With r2SCAN, we obtain for monoclinic CuHf4NiSb2 [Pm] a formation energy from the elements of -0.48 eV atom⁻¹. With r2SCAN, we obtain for La2NSe [R3m] an imaginary part of the dielectric constant due to interband transitions at 3 eV of 3.3 and an imaginary part of the dielectric constant due to interband transitions at 5 eV of 8.7. With r2SCAN, we obtain for monoclinic BaBiRh2Sb [P2_1/m] an average QTAIM charge of Ba of 1.27 e, an average QTAIM charge of Rh of -0.68 e, an average QTAIM charge of Bi of 0.06 e and an average QTAIM charge of Sb of 0.04 e. Calculations on monoclinic BaO12Sn4Sr3 [Pm] with r2SCAN yield an energy spacing of the two uppermost valence bands of 0.01 eV. With r2SCAN, we obtain for orthorhombic AsAuPd2 [Cmcm] a plasma frequency ωp of 4.10 eV, a vF,rms of 6.16 ×10⁵ m/s, an interconnect figure of merit ρλ of 19.2 ×10⁻¹⁶ Ω m², a smallest intraband plasma frequency of 3.59 eV, a Drude plasma energy (maximum over directions) of 4.60 eV and a ρλ along the most favorable axis of 17.2 ×10⁻¹⁶ Ω m². Calculations on K5AgI4 [I4/mmm] with r2SCAN yield a r2SCAN gap without SOC of 1.99 eV. With r2SCAN, we obtain for tetragonal AgIn2Mg9 [P4/mmm] a plasma frequency ωp of 6.67 eV, a vF,rms of 9.96 ×10⁵ m/s, an interconnect figure of merit ρλ of 11.5 ×10⁻¹⁶ Ω m², a smallest intraband plasma frequency of 6.18 eV, a Drude plasma energy (maximum over directions) of 6.90 eV and a ρλ along the most favorable axis of 10.9 ×10⁻¹⁶ Ω m². Calculations on tetragonal Al2CoV [P4/mmm] with r2SCAN yield an occupation n_3d per V atom of 4.0, an occupied V 3d band centre relative to EF of -1.60 eV, an occupation n_3d per Co atom of 8.1, an occupied Co 3d band centre relative to EF of -2.03 eV, an occupation n_3p per Al atom of 2.3 and an occupied Al 3p band centre relative to EF of -3.98 eV. With r²SCAN+rVV10, we obtain for LiSiTe2 [P-1] a convex hull distance ΔE_hull of 0.0 meV atom⁻¹, a cohesive energy per atom of 3.38 eV atom⁻¹, a density of 4.39 g/cc and a ΔHf (incl. SOC) of -0.514 eV atom⁻¹. Calculations on tetragonal Bi2LaO4Se [P4/mmm] with HSE06 yield a magnitude of the largest Se magnetic moment within atomic spheres of 0.79 μB. With r2SCAN, we obtain for tetragonal NiPdSc2 [P4/mmm] a shear modulus of 43.9 GPa, an elastic modulus (E) of 117 GPa, a Poisson's ratio (μ) of 0.34, a density of 6.33 g/cc, a bulk modulus of elasticity of 119 GPa and a universal elastic anisotropy index of 0.04. Calculations on trigonal Mg2N2Zr [P-3m1] with r²SCAN+rVV10 yield a V/N of 13.6 Å3/atom.